| crystal | symmetry | system | theory | remark | computed band gap [eV] |
|---|---|---|---|---|---|
| K2ZnGeCl6 | R3 | - | HISS | - | 5.34 |
| MgCdSn<sub>2</sub>O<sub>6</sub> | No. 6 | - | QSGW | - | 4.25 |
| BaMgAsBr | No. 129 | -1% biaxial strain in the (110) plane | DD-r2SCANH+SOC | - | 2.29 |
| Ba<sub>2</sub>Ir<sub>2</sub>Zn | No. 71 | - | hybrid DFT (HSE06) | - | 0.00 |
| Be<sub>2</sub>Hg<sub>2</sub>Zn<sub>3</sub>Te<sub>7</sub> | No. 160 | - | hybrid DFT (HSE06) | - | 1.40 |
| Hg<sub>2</sub>Ag<sub>3</sub> | No. 12 | - | HISS | - | 0.00 |
| ZrTe<sub>2</sub> (zirconium ditelluride) | No. 166 | +1% biaxial strain in the (0001) plane, other dimensions held | rVV10 | - | 0.00 |
| CsRbLi<sub>2</sub>Hg<sub>2</sub>S<sub>4</sub> | No. 35 | - | PBEsol+SOC | - | 2.28 |
| Ba2LaTaO6 | C2/m | - | HSE12 | - | 5.55 |
| InSbS<sub>3</sub> | No. 31 | on the lattice of BiSbS3 | rVV10 | doubtful: a control may not isolate what it is meant to, or may not be quite as described | 0.66 |
| Mo<sub>3</sub>In | No. 65 | - | optB86b-vdW | - | 0.00 |
| Ga<sub>5</sub>N<sub>4</sub>As | No. 44 | on the lattice of Al5N4As | hybrid DFT (HSE06) | - | 0.00 |